DFT results

With r2SCAN+U, we obtain for LaMoO3 [Pnma, No. 62] a maximum local moment m_max of 1.67 Bohr magnetons, a saturation magnetisation μ_0M_s of 0.00 T and an energy of the lowest non-ferromagnetic order relative to the ferromagnetic state of -89 meV per magnetic atom. Calculations on Sc4O [Cmce, No. 64] with DFT (PBEsol) (remark: the magnetic order is undecided) yield a maximum local moment m_max of 0.13 Bohr magnetons, a saturation magnetisation μ_0M_s of 0.18 T, a magnitude of the spin polarization at the Fermi level of 23 % and an energy of the lowest non-ferromagnetic order relative to the ferromagnetic state of 2 meV per magnetic atom.